Simulation summary

PBE0-D3(BJ)/SMD//B3LYP-D4 predicts that the aqueous SiH3-Br + OH⁻ reaction (Si-Br bond broken) (3 extra explicit H2O, [etchant] = 1 M, direct route, no adduct) (remark: this method missed its lab check) has a Gibbs energy of the reactant complex relative to the separated reactants (25 °C) of 31.4 kJ/mol and a Gibbs energy of the product complex relative to the separated reactants (25 °C) of -102.1 kJ/mol.

PBE0-D3(BJ)/SMD//B3LYP-D4 predicts that Ge–H oxidation in GeH(SiH3)2–H (SiGe model cluster) by HO2⁻(aq) (3 further explicit waters, etchant at 1 mol/L) (remark: this method missed its lab check) has a Gibbs energy of the reactant complex relative to the separated reactants (25 °C) of 19.5 kJ/mol and a Gibbs energy of the product complex relative to the separated reactants (25 °C) of -331.2 kJ/mol.

ωB97M-V/SMD//B3LYP-D4 gives the water-induced splitting of the Si–N linkage of SiF3-NHSiH3 (a molecular model of silicon nitride) in aqueous media (extra explicit H2O: 3, medium: pure water, mechanism: associative) (remark: this method missed its lab check) a Gibbs energy of the reactant complex relative to the separated reactants (25 °C) of 18.0 kJ/mol, a Gibbs energy of the first transition state relative to the separated reactants (Si-O forms, 25 °C) of 25.3 kJ/mol, a Gibbs energy of the first intermediate relative to the separated reactants (adduct, 25 °C) of 3.7 kJ/mol, a Gibbs energy of the second intermediate relative to the separated reactants (adduct, 25 °C) of 12.7 kJ/mol, a Gibbs energy of the third transition state relative to the separated reactants (H transfer, 25 °C) of 13.7 kJ/mol and a Gibbs energy of the third intermediate relative to the separated reactants (adduct, 25 °C) of -17.9 kJ/mol.

ωB97M-V/SMD//B3LYP-D4 gives the aqueous cleavage of the Si-N bond of Si(NH2)3-NH2 (a cluster model of silicon nitride) by OH⁻ (3 further explicit waters, etchant at 1 mol/L, associative path) (remark: this method missed its lab check) a Gibbs energy of the reactant complex relative to the separated reactants (25 °C) of 31.0 kJ/mol, a Gibbs energy of the first transition state relative to the separated reactants (Si-O forms, 25 °C) of 70.4 kJ/mol, a Gibbs energy of the first intermediate relative to the separated reactants (adduct, 25 °C) of 46.7 kJ/mol, a Gibbs energy of the second transition state relative to the separated reactants (H transfer, 25 °C) of 47.4 kJ/mol, a Gibbs energy of the second intermediate relative to the separated reactants (adduct, 25 °C) of 29.7 kJ/mol and a Gibbs energy of the product complex relative to the separated reactants (25 °C) of -34.7 kJ/mol.

ωB97M-V/SMD//B3LYP-D4 gives H3O⁺-assisted Ge–Si bond oxidation by H2O2 in aqueous solution for the Ge(SiH3)(OH)2-SiH3 cluster model of SiGe (1 mol dm⁻³ preassociated etchant, 3 further water molecules treated explicitly, oxidation in more than one elementary step) (remark: this method missed its lab check) a Gibbs energy of the reactant complex relative to the separated reactants (25 °C) of 5.6 kJ/mol, a Gibbs energy of the first intermediate relative to the separated reactants (with the bond whole, 25 °C) of 70.4 kJ/mol, a Gibbs energy of the second transition state relative to the separated reactants (Ge-Si breaks, 25 °C) of 82.9 kJ/mol, a Gibbs energy of the second intermediate relative to the separated reactants (with the bond broken and nothing in its place, 25 °C) of -1.4 kJ/mol, a Gibbs energy of the third transition state relative to the separated reactants (Ge-O forms, O-O breaks and 2 H transfers, 25 °C) of 58.4 kJ/mol and a Gibbs energy of the product complex relative to the separated reactants (25 °C) of -452.0 kJ/mol.

ωB97M-V/SMD//B3LYP-D4 gives the H3PO4-assisted Si-O hydrolysis step in aqueous etching of SiO2 (modeled by the Si(OSiH3)F2-OSiH3 cluster) (1 M etchant, 3 more waters treated explicitly, associative channel) (remark: this method missed its lab check) a Gibbs energy of the reactant complex relative to the separated reactants (25 °C) of 18.8 kJ/mol, a Gibbs energy of the first transition state relative to the separated reactants (Si-O forms, 25 °C) of 47.9 kJ/mol, a Gibbs energy of the first intermediate relative to the separated reactants (adduct, 25 °C) of 43.9 kJ/mol, a Gibbs energy of the second intermediate relative to the separated reactants (adduct, 25 °C) of 44.7 kJ/mol, a Gibbs energy of the third intermediate relative to the separated reactants (adduct, 25 °C) of 56.9 kJ/mol and a Gibbs energy of the product complex relative to the separated reactants (25 °C) of 37.5 kJ/mol.

ωB97M-V/C-PCM//B3LYP-D4 predicts that the reaction of liquid water with Si(GeH3)3-H (a cluster model of SiGe) that breaks the Si-H bond (extra explicit H2O: 3, medium: pure water, mechanism: associative) (remark: this method missed its lab check) has a Gibbs energy of the reactant complex relative to the separated reactants (25 °C) of 36.5 kJ/mol, a Gibbs energy of the intermediate relative to the separated reactants (adduct, 25 °C) of 124.1 kJ/mol, a Gibbs energy of the second transition state relative to the separated reactants (Si-H breaks and 2 H transfers, 25 °C) of 151.4 kJ/mol and a Gibbs energy of the product complex relative to the separated reactants (25 °C) of -21.5 kJ/mol.

r²SCAN-D4/SMD//B3LYP-D4 gives Ge-Si bond breaking by HF2⁻(aq) in SiGe modeled as a GeHF2-SiH3 cluster (1 M etchant, 3 more waters treated explicitly, associative channel) (remark: this method missed its lab check) a Gibbs energy of the reactant complex relative to the separated reactants (25 °C) of 21.9 kJ/mol, a Gibbs energy of the first intermediate relative to the separated reactants (adduct, 25 °C) of 2.3 kJ/mol, a Gibbs energy of the second transition state relative to the separated reactants (Ge-F forms and 2 H transfers, 25 °C) of 60.1 kJ/mol, a Gibbs energy of the second intermediate relative to the separated reactants (adduct, 25 °C) of 44.6 kJ/mol, a Gibbs energy of the third transition state relative to the separated reactants (Ge-Si breaks and H transfer, 25 °C) of 129.7 kJ/mol and a Gibbs energy of the product complex relative to the separated reactants (25 °C) of -22.8 kJ/mol.